DFT results

ordered Sn$_{0.25}$Ge$_{0.25}$Si$_{0.5}$O$_{2}$ in Pmmm, applied [100]–[001] shear of +0.75% | RPBE | m$_{h}$* (harmonic average over directions): 1.580 m₀
Pb$_{2}$SnTiO$_{6}$ in Imm2 | mBJ | m$_{h}$* (harmonic average over directions): 0.750 m₀
BaPbHf$_{2}$O$_{6}$ in Cm | mBJ (remark: doubtful) | m$_{h}$* (harmonic average over directions): 1.899 m₀
Li$_{3}$PS$_{4}$ in Pmn2$_{1}$ | DFT (PBEsol) | m$_{h}$* (harmonic average over directions): 1.385 m₀
Li$_{2}$SrGeS$_{4}$ in I$\bar{4}$2m, +1.6% (001) biaxial strain, out-of-plane dimension fixed | DFT (PBE) | m$_{h}$* (harmonic average over directions): 0.754 m₀
ScGaMgO$_{4}$ in R3m | WC | m$_{h}$* (harmonic average over directions): 1.445 m₀
In2GaAlO6 in R3 | DFT (LDA) (remark: doubtful) | m$_{h}$* (harmonic average over directions): 1.601 m₀
MgCdHF$_{3}$ in Cmcm, (001) in-plane biaxial strain of +0.5% | DFT (PBEsol) (remark: doubtful) | m$_{h}$* (harmonic average over directions): 2.400 m₀
ordered CdI$_{1.5}$Cl$_{0.5}$ in R$\bar{3}$m, +1.6% (0001) biaxial strain, out-of-plane dimension fixed | vdW-DF-cx (remark: doubtful) | m$_{h}$* (harmonic average over directions): 0.761 m₀
ordered Mg$_{0.5}$Cd$_{0.5}$SnO$_{3}$ in R3, under 4 GPa | MS2 | m$_{h}$* (harmonic average over directions): 2.179 m₀
Pb$_{3}$ZrTi$_{2}$O$_{9}$ in Pmm2, (100) in-plane biaxial strain of +2% | DFT (r2SCAN) (remark: doubtful) | m$_{h}$* (harmonic average over directions): 0.562 m₀
ordered Rb$_{0.5}$Li$_{0.5}$Ta$_{0.5}$Nb$_{0.5}$O$_{3}$ in R3m | DFT (PBEsol) | m$_{h}$* (harmonic average over directions): 1.518 m₀
B$_{3}$AlIn$_{2}$N$_{6}$ in P31m | DFT (LDA) | m$_{h}$* (harmonic average over directions): 0.688 m₀
SiO2 in P6222 | PBE+D3 (remark: doubtful) | m$_{h}$* (harmonic average over directions): 2.678 m₀
GeZrSi$_{2}$O$_{8}$ in I$\bar{4}$m2 | DFT (PBE) | m$_{h}$* (harmonic average over directions): 1.992 m₀
ScAlN2 in P4/mmm, +3% biaxial strain in the (100) plane, other dimensions held | DFT (r2SCAN) | m$_{h}$* (harmonic average over directions): 0.323 m₀ | energy difference ΔE with respect to the unstrained lattice: 30.71 meV atom⁻¹ | average of the two in-plane principal stresses (tension taken as positive): 15.62 GPa
GaInO3 in R3c, +3% biaxial strain in the (0001) plane, other dimensions held | WC | m$_{h}$* (harmonic average over directions): 1.613 m₀ | energy difference ΔE with respect to the unstrained lattice: 27.45 meV atom⁻¹ | average of the two in-plane principal stresses (tension taken as positive): 12.17 GPa
ordered SnS$_{1.25}$Se$_{0.75}$ in Cm, +1.6% [100] uniaxial strain | DFT (PBEsol) (remark: doubtful) | m$_{h}$* (harmonic average over directions): 0.563 m₀
Hf$_{3}$SnO$_{8}$ in C222 | DFT (PBEsol) (remark: doubtful) | m$_{h}$* (harmonic average over directions): 2.912 m₀
La$_{3}$YO$_{6}$ in R$\bar{3}$, (0001) in-plane biaxial strain of -1% | DFT (PBE) (remark: doubtful) | m$_{h}$* (harmonic average over directions): 2.788 m₀
YbNbO4 in Cmmm | DFT (PBE) (remark: 4f levels left out) | m$_{h}$* (harmonic average over directions): 2.271 m₀
Si$_{2}$TeO$_{3}$ in C2 | DFT (PBE) | m$_{h}$* (harmonic average over directions): 1.455 m₀
InP | PW91 | m$_{h}$* (harmonic average over directions): 0.096 m₀ [experiment: hole mass 0.42 m_e (density-of-states)]
ordered Sc$_{0.6}$Ga$_{0.4}$N in C2/m, (001) in-plane biaxial strain of -2.25% | WC | m$_{h}$* (harmonic average over directions): 0.469 m₀